## RbLiWO4 [P63], on the lattice of RbLiCrO4
GW (G0W0@HSE06) results
calculated band gap: 7.32 eV

## Cu6Sn [R-3m, No. 166], biaxial ε∥ = +1.5%, (10-10) plane
SOGGA results
mean atomic volume: 12.8 A^3/atom